Calculated properties

DFT-PBEsol gives monoclinic Cs₃TlIn₂O₆ [C2/m] an electron effective mass of 0.30 m_e.

HSE12s predicts that Li4CuNCl2 [Immm] (remark: doubtful) has an electron effective mass of 0.52 m_e.

r²SCAN+SOC predicts that Ag2ZnSiSTe3 [Cm] has an electron effective mass of 0.12 m_e.

DFT-PBEsol predicts that trigonal CsRb₂ScP₂O₈ [P3̄m1] has an electron effective mass of 1.21 m_e.

DFT-r2SCAN predicts that rhombohedral LuAgSSe [R3̄m] has an electron effective mass of 0.27 m_e.

DFT-HSE06 gives monoclinic MgCdZnSe₃ [Cm] an electron effective mass of 0.15 m_e.

N12 gives orthorhombic SrPbTi₂O₆ [Pmm2] (remark: doubtful) an electron effective mass of 0.75 m_e.

GLLB-SC predicts that BaAsH [R3m] has an electron effective mass of 0.45 m_e.

DFT-r2SCAN gives Rb4NaH5 [R-3m] (remark: doubtful) an electron effective mass of 0.50 m_e.

MGGAC gives cubic LiScAuAl [F4̄3m] an electron effective mass of 0.76 m_e.

HSE06+D3(BJ) predicts that trigonal Hf₃S₄Se₂ [P3m1] has an electron effective mass of 0.55 m_e.

DFT-PBEsol gives monoclinic Ca₂VO₃ [C2/m] (remark: doubtful) an electron effective mass of 0.93 m_e.

mTASK gives rhombohedral TlPbI₃ [R3̄] an electron effective mass of 0.67 m_e.

DFT-r2SCAN gives orthorhombic Pb₅Hg₂S₆Se [Imm2] an electron effective mass of 0.74 m_e.

MS-PBEl gives trigonal RbLiCdO₂ [P3m1] (remark: doubtful: the cell isn't fully relaxed) an electron effective mass of 0.30 m_e.

GLLB-SC predicts that BaSnS2 [Pm] has an electron effective mass of 0.38 m_e.

DFT-HSE06 gives orthorhombic Rb₂CuBi [Cmcm] an electron effective mass of 0.18 m_e.

WC predicts that monoclinic ordered Ge₀.₅Si₀.₅SSe [C2] has an electron effective mass of 0.73 m_e.

DFT-r2SCAN gives orthorhombic ordered Mg₀.₂₅Cd₀.₅Zn₀.₂₅S₀.₂₅Te₀.₇₅ [Amm2] an electron effective mass of 0.13 m_e.

DFT-r2SCAN predicts that tetragonal KAlS₂ [I4̄m2] has an electron effective mass of 0.43 m_e.

DFT-r2SCAN gives orthorhombic Ba₂SrMgS₄ [Cmmm] (remark: doubtful) an electron effective mass of 0.47 m_e.

DFT-r2SCAN gives tetragonal SrCa₂NAs [P4/mmm] an electron effective mass of 0.21 m_e.

DFT-r2SCAN predicts that rhombohedral RbSbTe₂ [R3m] has an electron effective mass of 0.16 m_e.

DFT-r2SCAN predicts that monoclinic ordered CdI₀.₅Cl₁.₅ [Cm] has an electron effective mass of 0.36 m_e.